Simulation summary

Sn5As4Se (#12) by r2SCAN => occupied As 4p band centre relative to EF -3.31 eV, Se 4p orbital occupancy per atom 4.4, occupied Se 4p band centre relative to EF -3.58 eV
SnHPO3 (Cc) by r²SCAN+rVV10 => C11 81.1 GPa, C12 13.5 GPa, C13 14.7 GPa, C22 38.7 GPa, C23 8.8 GPa, C33 43.0 GPa